Simulation summary

MnFeGa12 (Amm2), Zn substituting for Ga (next to 1 Fe and 10 Ga), 1 in 24
functional: r2SCAN
remark: doubtful: the cells may differ in a second way, such as a distortion that only some of them made, so their differences needn't come from the stated change
ΔE$_{sub}$: -0.4 eV

Sc$_4$BBi$_2$ (I4/mmm, no. 139), $\mathrm{Sb_{Bi}}$, site fraction 1/10
functional: r2SCAN+SOC
remark: doubtful: it includes the strain energy of another functional's geometry
ΔE$_{sub}$: -0.6 eV